Computed values

Task: estimate the LDA result for Al2 Ga1 Rh3 Th3 in #38 (remark: doubtful: it includes the strain energy of another functional's geometry).
Answer: heat of formation -0.9 eV/atom

Q: What does PBE+D3(BJ) give for a 2D form of Bi1 Sb3 Te6 in #8 (thickness 1 layer)?
A: The heat of formation is 0.1 eV/atom.